Crystal & Symmetry & System & Method & Remark & Isotropic ²⁷Al HFCC [MHz] & b(²⁷Al) = (A$_∥$ − A$_{iso}$)/2 [MHz] \\
\hline
corundum (aluminum(III) oxide) & - & point defect $\mathrm{Ni_{i}}$, charge +3, spin 1/2, about Ci symmetry, nucleus: Al with 6 O at 1.82 to 2.06 Å, 3.72 Å from the atom with the most spin, mean of 2 alike & r2SCAN on HSE06 geometries & the isotropic part lacks core polarization & 3.32 & 0.98 \\
wurtzite AlN & P63mc & Sb on N's site, charge -1, spin 1/2, about Cs symmetry, nucleus: Al with 4 N at 1.86 to 1.90 Å, 4.92 Å from the atom with the most spin, mean of 2 alike & HSE06 & the isotropic part lacks core polarization & 41.1 & 1.55 \\